DFT results

Task: estimate the r2SCAN meta-GGA result for Cs2NaRhH6 (cesium sodium rhodium hydride) [P-3m1].
Answer: band gap pressure coefficient 79.4 meV/GPa, calculated ∂Eg/∂(ln V) -0.95 eV, calculated volume deformation potential of the minimum direct band gap -0.94 eV and hydrostatic bulk modulus 12.0 GPa

Q: What does r2SCAN meta-GGA give for the W-Al compound W3Al [Cmcm]?
A: The maximum ρλ over the transport axes is 42.8 ×10⁻¹⁶ Ω m².

Q: What does r2SCAN meta-GGA give for the Ba-La-Pt compound BaLa2Pt9 [R-3m]?
A: The unscreened Drude plasma frequency ħω_p is 3.06 eV, the minimum Drude plasma frequency over polarization directions is 2.33 eV, the plasmonic figure of merit −ε′/ε″ at 633 nm is 0.11, the percentage of solar radiation absorbed by an opaque slab is 41 %, the visible transmittance T_vis at a film thickness of 10 nm is 21 % and the width of the energy range where the principal components of Re ε differ in sign is 0.00 eV.

Q: What does r2SCAN+rVV10 shifted to the HSE06 gap give for (NH4)2NbOF5 [C2/c]?
A: The direct absorption onset at α = 1 μm⁻¹ is 6.39 eV, the calculated blueshift of the absorption onset from the bandgap is 0.02 eV, the direct absorption onset at α = 10 μm⁻¹ is 7.42 eV, the direct absorption coefficient at 589 nm is 0.00 per μm and the ideal solar conversion efficiency of a 0.5 micron thick PV cell without phonon-assisted absorption is 0.0 %.

Q: What does r2SCAN meta-GGA give for the Y-Ag-Al compound YAgAl [Imm2] (remark: metallic, and in good metals electrons carry most of the heat)?
A: The ratio of bulk modulus to shear modulus is 1.79, the longitudinal sound velocity vL is 4.95 km s⁻¹, the speed of sound (transverse waves) is 2.80 km s⁻¹, the average elastic wave velocity vm is 3.12 km s⁻¹, the θ_Debye is 334 K and the minimum lattice thermal conductivity κ_min is 0.76 W m⁻¹ K⁻¹.

Task: estimate the r2SCAN meta-GGA result for Pd6ZnAs2 (palladium zinc arsenide) [C2/m].
Answer: avg. Bader vol. (Pd) 16.0 Å^3, avg. Bader vol. (Zn) 10.7 Å^3 and avg. Bader vol. (As) 14.6 Å^3

Q: What does r2SCAN meta-GGA give for Bi2Ti3(PO4)6 [R3]?
A: The effective mass of conduction electrons within the a–b plane is 24 mₑ and the electron effective mass along c is 17 mₑ.

Q: What does r2SCAN meta-GGA give for the Y-Zr compound Y3Zr [P-6m2]?
A: The magnetic moment is 0.0 μB per atom.

Task: estimate the r2SCAN meta-GGA result for Zr6SnTe [Pm-3].
Answer: stiffness matrix element C11 209 GPa, stiffness matrix element C12 56.6 GPa and stiffness matrix element C44 21.3 GPa

Q: What does r2SCAN meta-GGA give for RhZnGa [C2/m]?
A: The first-neighbor distance r(Zn–Zn) is 2.54 Å and the nearest-neighbour bond length d(Rh–Ga) is 2.57 Å.

Q: What does r2SCAN meta-GGA give for KHS3 [P21]?
A: The formation energy is -0.5 eV atom⁻¹.

Task: estimate the r2SCAN meta-GGA result for SrMg2Zn2Si2 (strontium magnesium zinc silicide) [R-3m].
Answer: imaginary part of the interband dielectric function at 0.5 eV 28, imaginary part of the interband dielectric function at 0.75 eV 25, imaginary part of the interband dielectric function at 1 eV 21, imaginary part of the interband dielectric function at 1.25 eV 14, imaginary part of the interband dielectric function at 1.5 eV 15 and imaginary part of the interband dielectric function at 2 eV 15

Task: estimate the r2SCAN meta-GGA result for the Mn-Sn compound Mn3Sn2 [R-3m].
Answer: magnitude of the Mn spin magnetic moment with spin-orbit coupling 3.63 Bohr magnetons

Task: estimate the r2SCAN+rVV10 result for HfNTe [Pmmn].
Answer: σ_abs/V for a small spherical nanoparticle in water at λ = 400–700 nm 18 μm²/μm³ and σ_abs/V for a small spherical nanoparticle in water at λ = 700–1350 nm 11 μm²/μm³

Q: What does r2SCAN meta-GGA give for the Tc-Pd-Pt compound Tc6PdPt [P-6m2]?
A: The CIELAB lightness is 85, the CIE a* is 0.00, the colour coordinate b* is -3 and the chroma C* is 3.

Task: estimate the r2SCAN+U result for ZnCrSF5 [P1].
Answer: mean atoms-in-molecules (AIM) charge on Zn 1.39 e, mean atoms-in-molecules (AIM) charge on Cr 2.08 e, mean atoms-in-molecules (AIM) charge on S 0.10 e and mean atoms-in-molecules (AIM) charge on F -0.71 e

Task: estimate the HSE06 hybrid DFT result for MnPt3Se8 (manganese platinum selenide) [R-3m].
Answer: calculated smallest direct band-gap energy Eg,dir 0.58 eV

Task: estimate the r2SCAN meta-GGA result for CaRuO4 [I41/amd].
Answer: magnetic moment 0.0 μB per atom

Q: What does r2SCAN+U give for Ba6La2Fe4O15 (barium lanthanum iron oxide) [Cc]?
A: The magnetic moment is 0.4 μB per atom.

Q: What does r2SCAN meta-GGA give for the Ca-Mg-In compound CaMg5In2 [Immm]?
A: The bulk modulus B0 is 39 GPa.

Q: What does r2SCAN+rVV10 give for tetradymite-type Bi2Te2Se [R-3m]?
A: The centroid of the occupied Te 5p PDOS (E_VBM = 0) is -2.23 eV, the number of electrons in occupied 4p states per Se atom is 4.6 and the centroid of the occupied Se 4p PDOS (E_VBM = 0) is -2.56 eV.

Q: What does r2SCAN+rVV10 shifted to the HSE06 gap give for K2BaCeBr8 [Pmmm]?
A: The static refractive index n(0) is 2.03, the electronic contribution to the dielectric constant is 4.10, the real refractive index (589 nm) is 2.35, the optical anisotropy Δn in the long-wavelength limit is 0.131, the 589 nm birefringence is 0.640 and the direct absorption onset at α = 1 μm⁻¹ is 1.58 eV.

Q: What does r2SCAN meta-GGA give for VNi9Ge2 (vanadium nickel germanide) [P4/mmm]?
A: The stiffness matrix element C11 is 323 GPa, the stiffness matrix element C12 is 169 GPa, the stiffness matrix element C13 is 175 GPa, the stiffness matrix element C33 is 310 GPa, the stiffness matrix element C44 is 123 GPa and the stiffness matrix element C66 is 127 GPa.

Task: estimate the r2SCAN+rVV10 result for Cs6Ho21Te34Cl [C2/m].
Answer: nearest-neighbour bond length d(Ho–Te) 2.92 Å and nearest-neighbour bond length d(Cs–Cl) 3.53 Å

Task: estimate the r2SCAN+U result for SrCuZnF6 (strontium copper zinc fluoride) [C2].
Answer: formation energy -2.9 eV atom⁻¹

Q: What does r2SCAN meta-GGA give for BiOF (bismuth oxyfluoride) [P21/c]?
A: The number of electrons in occupied 6s states per Bi atom is 1.8, the centroid of the occupied Bi 6s PDOS (E_VBM = 0) is -7.76 eV, the number of electrons in occupied 6p states per Bi atom is 1.2, the centroid of the occupied Bi 6p PDOS (E_VBM = 0) is -3.54 eV, the number of electrons in occupied 2p states per O atom is 5.0 and the centroid of the occupied O 2p PDOS (E_VBM = 0) is -2.20 eV.

Task: estimate the r2SCAN+rVV10 result for CuMnIn4Se8 (copper manganese indium selenide) [R3m].
Answer: m(Cu) -0.12 Bohr magnetons and m(Mn) 4.08 Bohr magnetons

Q: What does r2SCAN meta-GGA give for TlCu2ZrF8 [C2/m]?
A: The magnetic moment is 0.1 μB per atom.

Task: estimate the HSE06 hybrid DFT result for LiPuZrS4 (lithium plutonium zirconium sulfide) [Imma].
Answer: calculated electronic band gap 1.1 eV

Task: estimate the r2SCAN+rVV10 shifted to the HSE06 gap result for C6H9BBr3P [P21/c].
Answer: direct absorption onset at α = 1 μm⁻¹ 5.06 eV, calculated blueshift of the absorption onset from the bandgap 0.05 eV, direct absorption onset at α = 10 μm⁻¹ 5.19 eV, direct absorption coefficient at 589 nm 0.00 per μm and ideal solar conversion efficiency of a 0.5 micron thick PV cell without phonon-assisted absorption 0.0 %

Task: estimate the r2SCAN meta-GGA result for Sc3PuS4 (scandium plutonium sulfide) [R-3m].
Answer: saturation magnetic polarisation Js 0.44 T and spin polarization at the Fermi level 37 %

Task: estimate the r2SCAN meta-GGA result for the Ti-Mn-Fe compound Ti2Mn3Fe [R-3m].
Answer: number of electrons in occupied 3d states per Ti atom 2.9, normalized first moment of the occupied Ti 3d projected density of states about EF -1.73 eV, number of electrons in occupied 3d states per Mn atom 5.9, normalized first moment of the occupied Mn 3d projected density of states about EF -1.94 eV, number of electrons in occupied 3d states per Fe atom 6.9 and normalized first moment of the occupied Fe 3d projected density of states about EF -2.15 eV